Task: estimate the binary-encounter-Bethe (BEB) theory on G0W0 levels//ωB97X-D3(BJ) result for gaseous MoO2FCl (name: chlorofluorodioxomolybdenum) (remark: not checked against measurements).
Answer: maximum total electron ionization cross section σ_max 11.0 Å² and electron impact energy at maximum σ_ion 93 eV